Crystal; Case; Theory; Remark; log10(rate on TiN(100) / rate on SiO2) at 150 °C
adsorbate-free TiN(100) paired with non-crystalline SiO2 bearing 4.1 OH per square nanometre; "initial uptake of (benzene)(1,3-cyclohexadiene)ruthenium after the inhibitor acetic acid (100 Pa; a full layer wherever it stays), precursor pressure at the surface 10 Pa"; transition-state theory on rev-vdW-DF2//r2SCAN+rVV10 (no better than guessing on published processes); "this method missed its lab check on sticking probabilities; first steps on ideal surfaces, not a film's selectivity; one patch of a glass that a learned potential made; the slab has a lower form; this approach missed its lab check on selectivity; uptake on SiO2 may be too low; uptake on TiN(100) is rough"; -24.9